DFT results

CoGaGe (F-43m) by SCAN -> formation energy -0.14 eV per atom
Ti2MoRu (Fm-3m) by WC -> formation energy -0.41 eV per atom
MgGeP2O8 (C2/m) by GGA-PBEsol -> formation energy -2.26 eV per atom
AlAsO4 (I-4) by DFT-LDA (remark: doubtful: it includes the strain energy of another functional's geometry) -> formation energy -2.25 eV per atom; vs lab value: AlAsO4 (P3121): formation enthalpy -1431.1 kJ/mol (298.15 K)
Hg6SeTe5 (P-4m2) by WC -> formation energy -0.17 eV per atom
TaTi2Mo3 (P4/mmm) by LDA+SOC (remark: doubtful: it includes the strain energy of another functional's geometry) -> formation energy -0.08 eV per atom
Pb2HgZn3O6 (P3m1) by MACE-MPA-0 (machine-learned potential) -> formation energy -1.11 eV per atom
TiRhCuAl (F-43m) by r2SCAN+rVV10 -> formation energy -0.67 eV per atom
GaAl4Sb3As2 (R3m) by HSE06 hybrid DFT -> formation energy -0.35 eV per atom
NaAuSe (F-43m) by GGA-PBEsol -> formation energy -0.38 eV per atom
Eu4O4SeS (C2/m) by r2SCAN meta-GGA -> formation energy -2.83 eV per atom
AgBSiO4 (I-4) by r2SCAN+rVV10 (remark: doubtful: it includes the strain energy of another functional's geometry) -> formation energy -2.28 eV per atom
VPdSi (P63/mmc) by HSE06 hybrid DFT -> formation energy -0.68 eV per atom
MgZn3S3Se (Amm2) by r2SCAN+rVV10 -> formation energy -1.14 eV per atom
Cu3Ti (Fm-3m) by GGA-PBEsol -> formation energy -0.07 eV per atom
AlSiTe3 (P-31m) by rVV10 -> formation energy -0.22 eV per atom
half-Heusler LiCdAs by r2SCAN meta-GGA -> formation energy -0.59 eV per atom
ZrSnS2Te2 (P3m1) by rVV10 -> formation energy -0.73 eV per atom
Sc6CoO12 (R-3) by OFR2 (remark: doubtful: it includes the strain energy of another functional's geometry) -> formation energy -2.98 eV per atom
ZnLaSn (I4/mmm) by SCAN (remark: doubtful: it includes the strain energy of another functional's geometry) -> formation energy -0.59 eV per atom
Ba2HFBr2 (P-4m2) by r2SCAN+rVV10 -> formation energy -2.69 eV per atom
TaTi3Au2 (Amm2) by MS-PBEl -> formation energy -0.33 eV per atom
wurtzite GaSb (P63mc) by vdW-DF-C09 -> formation energy -0.10 eV per atom; vs lab value: GaSb (F-43m): formation enthalpy -41.8 kJ/mol (298 K)
LaNiCu2 (R-3m) by GGA-PBEsol -> formation energy -0.12 eV per atom
ScPtCo4 (F-43m) by SevenNet-l3i5 (machine-learned potential) -> formation energy -0.32 eV per atom
Sn4Pb2SiC (I-4) by SG4 -> formation energy 0.44 eV per atom
HfZr3Zn2 (P4mm) by r2SCAN+SOC -> formation energy -0.20 eV per atom
In3Al2P2As3 (R3m) by HSE06 hybrid DFT -> formation energy -0.44 eV per atom
Ge4SnC3 (P3m1) by HSE06 hybrid DFT -> formation energy 0.73 eV per atom
SrLaCu2Sb2 (P-3m1) by PET-MAD-S 1.6 (machine-learned potential) -> formation energy -0.88 eV per atom
YAl2Ga2 (I4/mmm) by r2SCAN meta-GGA (remark: doubtful: it relaxed to a cell whose proportions differ from the given one's by over 8%) -> formation energy -0.30 eV per atom
CuAl2-type In2Cu by rMS-RPBEl -> formation energy -0.02 eV per atom